First-principles data

- molybdenum mononitride (MoN) (P63/mmc, #194), (11-20) slab, t_film = 4.3 Å: SevenNet-l3i5 (machine-learned potential) surface energy σ 1.9 J m⁻²
- Cd3SSe2(0 1 0) slab (Imm2, #44), t_film = 12.7 Å: CHGNet 0.3.0 (machine-learned potential) surface energy σ 0.2 J m⁻²
- rocksalt magnesium sulfide(0 0 1) slab, t_film = 10.4 Å: r2SCAN meta-GGA surface energy σ 0.5 J m⁻²
- scandium indium nitride ScInN2 (R-3m, #166), (11-20) slab, t_film = 11.5 Å: PET-OMAD-S (machine-learned potential) surface energy σ 2.2 J m⁻²
- B2 cobalt aluminide(1 1 0) slab (Pm-3m, #221), t_film = 8.0 Å: PW91 (remark: doubtful: it includes the strain energy of another functional's geometry) surface energy σ 2.1 J m⁻²
- Cu2HfP2 (P-3m1), (0001) surface, 12.1 Å film: DFT-LDA (remark: doubtful: it includes the strain energy of another functional's geometry) surface energy σ 0.8 J m⁻²
- Ti2CN(11-20) slab (R-3m, #166), t_film = 7.5 Å: PET-MAD-S 1.6 (machine-learned potential) surface energy σ 3.6 J m⁻²
- AgPb intermetallic (Pm-3m, #221), (1 1 0) slab, t_film = 15.5 Å: PET-OMat-S (machine-learned potential) surface energy σ 0.3 J m⁻²
- CoNiIn2 intermetallic (P4/mmm, #123), (1 1 0) slab, t_film = 6.6 Å: GGA-PBEsol surface energy σ 1.2 J m⁻²
- orthorhombic nickel monosilicide(1 0 0) slab (Pnma, #62), t_film = 7.8 Å: SevenNet-0 (machine-learned potential) surface energy σ 1.7 J m⁻²
- wurtzite gallium antimonide(10-10) slab (P63mc, #186), t_film = 3.7 Å: WC (remark: doubtful: it includes the strain energy of another functional's geometry) surface energy σ 0.4 J m⁻²
- TiSi (Cmmm), (100) surface, 5.4 Å film: PET-OMAD-S (machine-learned potential) surface energy σ 1.7 J m⁻²
- Cd2HgSeTe2(11-20) slab (P3m1, #156), t_film = 4.5 Å: PET-OMAD-S (machine-learned potential) surface energy σ 0.2 J m⁻²
- thorium cobalt silicide ThCoSi3 (I4mm, #107), (1 0 0) slab, t_film = 12.4 Å: optB86b-vdW (remark: doubtful: it includes the strain energy of another functional's geometry) surface energy σ 1.6 J m⁻²
- aluminum copper indium oxide AlCu2InO4 (P-3m1, #164), (11-20) slab, t_film = 7.8 Å: PW91 (remark: doubtful: it includes the strain energy of another functional's geometry) surface energy σ 0.9 J m⁻²
- MoSi2-type Ti2Zn(1 1 0) slab, t_film = 10.6 Å: RPBE (remark: doubtful: it includes the strain energy of another functional's geometry) surface energy σ 2.0 J m⁻²